DFT results

[HSE06 on r2SCAN geometries] low-density amorphous structure of InGaZnO4 at 4.75 grams per cubic centimetre, O atom (bonded to 2 In, 1 Ga and 1 Zn; 2.85 Å from the defect) at an O vacancy holding two H (charge +2; as one H on metal and a hydroxyl; the missing O was bonded to 2 In, 1 Ga and 1 Zn; nearest metals Zn at 2.0 Å, Ga at 2.1 Å, In at 2.6 Å, In at 2.7 Å and Ga at 3.3 Å) (remark: such values missed their lab check; a learned potential made the glass): C_Q(¹⁷O) = 3.02 MHz